First-principles data

According to HSE06, orthorhombic iron distannide (Fddd, #70) (NSP calculation) has an average DOS within approximately ±0.4 eV of the Fermi level of 0.517 states/eV per atom and an energy relative to the ferromagnetically initialized state of 1583 meV per Fe atom.
At the r2SCAN level, tetragonal YCu$_2$O$_4$ (I4$_1$/a, #88) ((001) plane strained biaxially by -1.5%) shows an average DOS within approximately ±0.4 eV of the Fermi level of 0.237 states/eV per atom, a spin polarization near E$_F$ of 86.58 %, a highest spin magnetic moment among all atomic sites of 0.319 μB, an energy difference ΔE with respect to the unstrained lattice of 4.923 meV/atom and a direction-averaged in-plane stress σ$_{ip}$ (positive for tension) of -4.555 GPa.
At the r2SCAN+D3(BJ) level, SnPt3Te8 (P-3m1) (-1% biaxial strain in the (0001) plane) shows an average DOS within approximately ±0.4 eV of the Fermi level of 0.363 states/eV per atom, an energy difference ΔE with respect to the unstrained lattice of 2.416 meV/atom and a direction-averaged in-plane stress σ$_{ip}$ (positive for tension) of -1.505 GPa.
According to TM, monoclinic Hf$_7$Ga$_2$O$_6$ (C2/m, #12) has an average DOS within approximately ±0.4 eV of the Fermi level of 0.280 states/eV per atom.
At the TM level, monoclinic Fe$_2$Pd$_8$Pt (C2/m, #12) shows an average DOS within approximately ±0.4 eV of the Fermi level of 0.911 states/eV per atom, a spin polarization near E$_F$ of -30.25 % and a highest spin magnetic moment among all atomic sites of 3.304 μB.
At the PBEsol level, Ru4CoPt3Al8 (I4/mmm) shows an average DOS within approximately ±0.4 eV of the Fermi level of 0.194 states/eV per atom.
At the r2SCAN level, HfSi6C3Ge4 (R3m) shows an average DOS within approximately ±0.4 eV of the Fermi level of 0.170 states/eV per atom.
At the rMS-RPBEl level, Au2CuAlTe4 (Aem2) (at 0.5 GPa) shows an average DOS within approximately ±0.4 eV of the Fermi level of 0.516 states/eV per atom.
According to TM, trigonal Sn$_2$VMo$_2$Te$_{10}$ (P$\bar{3}$m1, #164) has an average DOS within approximately ±0.4 eV of the Fermi level of 0.839 states/eV per atom, a spin polarization near E$_F$ of 17.86 % and a highest spin magnetic moment among all atomic sites of 1.623 μB.
According to LAK, tetragonal HfMn$_2$Ga$_5$ (I4/mmm, #139) (NSP calculation) has an average DOS within approximately ±0.4 eV of the Fermi level of 0.904 states/eV per atom.
At the r2SCAN level, hexagonal Zr$_5$CdPb$_3$ (P6$_3$/mcm, #193) ((0001) plane strained biaxially by +1%) shows an average DOS within approximately ±0.4 eV of the Fermi level of 0.732 states/eV per atom, an energy difference ΔE with respect to the unstrained lattice of 3.141 meV/atom and a direction-averaged in-plane stress σ$_{ip}$ (positive for tension) of 2.298 GPa.
According to r2SCAN, monoclinic Cr$_3$Te$_2$Se$_2$ (C2/m, #12) (spins antiparallel between neighbouring (010) planes) has an average DOS within approximately ±0.4 eV of the Fermi level of 0.319 states/eV per atom, a highest spin magnetic moment among all atomic sites of 3.417 μB and a ΔE vs. ferromagnetic start of 76.50 meV per Cr atom.